First-principles data

Formula; Space group; Case; Functional; Remark; Result
yttrium aluminum garnet (YAG); -; In dopant on an Y site; r²SCAN; -; Bader charge of the In atom in charge state 0 2.00 e
fluorinated (111) facet of bixbyite In2O3 carrying 3.4 F per square nanometre; -; top In atom (originally bonded to 3 O and 3 F) carrying 1 Br (the surface has 1 F fewer), surface unit cell of 1.78 nm²; r²SCAN+rVV10; -; "Bader atomic charge of In 1.94 e; displacement of the In atom toward the vacuum 0.02 Å; bond length from the In atom to its nearest bonded surface atom 2.09 Å; residual coordination number of the In atom to the surface 5"
H-covered AlN(0001); -; neutral In atom on Al's site, H on three top atoms in four, 1.00 nm² cell; r²SCAN+rVV10; "includes a rearrangement of the surface; charges from the smooth valence density"; "Bader charge of the In atom (in the top atomic layer (a covered site)) 1.35 e; Bader charge of the In atom (in the top atomic layer (a threefold site)) 1.53 e; Bader charge of the In atom (in the third atomic layer) 1.49 e; Bader charge of the In atom (in the fifth atomic layer) 1.52 e"
magnesium aluminate spinel; -; In dopant on a Mg site; r²SCAN; -; "Bader charge of the In atom in charge state +1 1.93 e; Bader charge of the In atom in charge state 0 1.43 e; Bader charge of the In atom in charge state -1 0.91 e"
disilicon dinitride oxide; #36; In dopant on a Si site; r²SCAN; -; "Bader charge of the In atom in charge state -1 1.79 e; Bader charge of the In atom in charge state -3 1.09 e"
B-tantalum pentoxide; -; In dopant on a Ta site; r²SCAN; -; "Bader charge of the In atom in charge state 0 2.07 e; Bader charge of the In atom in charge state -2 2.07 e"
diamond (carbon); -; substitutional In; r²SCAN; this charge state isn't settled; Bader charge of the In atom in charge state +2 1.41 e
orthorhombic antimony selenide; #62; In dopant on a Sb site, 4c site, 5-fold coordinated by selenium, average site–Se distance 2.84 Å; r²SCAN+rVV10; this charge state isn't settled; Bader charge of the In atom in charge state -2 0.71 e
H-covered GaN(000-1); -; neutral In atom on Ga's site, H on three top atoms in four, 1.05 nm² cell; r²SCAN+rVV10; -; "Bader charge of the In atom (in the second atomic layer) 1.60 e; Bader charge of the In atom (in the fourth atomic layer) 1.58 e; Bader charge of the In atom (in the sixth atomic layer) 1.58 e"
CuAu-ordered Ga0.5Al0.5As; -; In dopant on an Al site, alloy with ordered site occupancies; r²SCAN; -; Bader charge of the In atom in charge state 0 0.83 e
rutile TiO2; P42/mnm; In on Ti's site; r²SCAN; -; Bader charge of the In atom in charge state -1 2.05 e
ferroelectric orthorhombic zirconia; -; In dopant on a Zr site; r²SCAN; -; "Bader charge of the In atom in charge state +1 2.04 e; Bader charge of the In atom in charge state -1 2.03 e"
InF3 (01-12); -; top In atom (originally bonded to 6 F) carrying 3 HCOO (the surface has 3 F fewer), surface unit cell of 1.17 nm²; r²SCAN+rVV10; a state may be metastable; "Bader atomic charge of In 2.18 e; combined Bader charge of the ligands -1.94 e; displacement of the In atom toward the vacuum 0.09 Å; bond length from the In atom to its nearest bonded surface atom 2.06 Å; residual coordination number of the In atom to the surface 3"
YAl3N4; #8; In dopant on an Y site, alloy with ordered site occupancies; r²SCAN; -; Bader charge of the In atom in charge state 0 1.50 e